DFT results

1. L12 Pd$_3$Pt (space group Pm$\bar{3}$m): rSCAN (remark: doubtful: it includes the strain energy of another functional's geometry) ΔE$_{mix}$ vs. Fm$\bar{3}$m Pt and Fm$\bar{3}$m Pd -22.07 meV atom⁻¹
2. PdPt3 (space group Pm-3m): rSCAN (remark: doubtful: it includes the strain energy of another functional's geometry) ΔE$_{mix}$ vs. Fm$\bar{3}$m Pt and Fm$\bar{3}$m Pd -24.28 meV atom⁻¹
3. L10 PdPt: DFT-PBEsol ΔE$_{mix}$ vs. Fm$\bar{3}$m Pt and Fm$\bar{3}$m Pd -27.27 meV atom⁻¹